Simulation summary

Sr2O4H2 in #12 by r2SCAN+rVV10 -> formation energy -2.05 eV/atom